First-principles data

cubic AlCoCuTa [F-43m]; r²SCAN; nearest neighbours (Co–Al): 2.58 Å; nearest neighbours (Ta–Co): 2.58 Å; nearest neighbours (Ta–Cu): 2.58 Å
orthorhombic Nb3Ti2Zn3 [Pmmm]; r²SCAN; field gradient Vzz (Ti): 3.23 ×10²¹ V/m²; field gradient's asymmetry (Ti): 0.45; quadrupole coupling size (Ti): 19.3 MHz; highest NQR line (Ti): 4.04 MHz
tetragonal Au7Ba2Ga [P-4m2]; r²SCAN; width of hyperbolic range: 0.00 eV; mean interband ε2 from 800 to 2500 nm: 30
WNiRhPt [I-4m2]; r²SCAN; colour CIELAB (L*): 82; colour CIELAB (a*): 2; colour CIELAB (b*): -5; colour CIELAB (C*): 5
tetragonal MgSb2Sr [P4/nmm]; r2SCAN+rVV10; volume: 29.6 Å³/atom
monoclinic CdCuF6Zn [C2/c]; r2SCAN+U; calculated least direct gap: 2.82 eV
monoclinic La4RuSSe2 [P2/m]; r2SCAN+rVV10; quadrupole coupling size (S): 3.11 MHz; highest NQR line (S): 1.58 MHz
orthorhombic AuS3Y4 [Cmmm]; r²SCAN; resistivity times mean free path along worst axis: 22.3 ×10⁻¹⁶ Ω m²
rhombohedral Ag6F12Th [R-3]; r²SCAN; magnetic moment: 0.11 μB/atom
Pd17In4Se4 [I4/m]; r²SCAN; electrons per atom (filled shells, Se 4p): 4.3; band centre from the Fermi level (filled shells, Se 4p): -4.35 eV
Ac5O4(TeO3)2I3 [C2/m]; r²SCAN; mean Bader basin volume (Ac): 22.7 Å³; mean Bader basin volume (Te): 20.8 Å³; mean Bader basin volume (I): 47.4 Å³; mean Bader basin volume (O): 15.5 Å³
monoclinic C2La2Te [C2/c]; r²SCAN; states at the Fermi level: 0.17 per eV per atom